DFT results

| Compound | System | Functional | Remark | Ground-state QTAIM charge of Cl [e] | Cl Bader charge (core-hole state, incl. hole charge) [e] | Screening electrons gained by the adsorbate with the core hole (Bader count, which overstates charge transfer) |
|---|---|---|---|---|---|---|
| bare Co(0001) | Cl atom (in Cl3Si; bonded to Si) of the adsorbed product of the step SiCl4 → SiCl3* + Cl*, coverage 1.19 per nm² | r2SCAN on r2SCAN+rVV10 geometries | the product may have lower forms | -0.73 | -0.05 | 0.73 |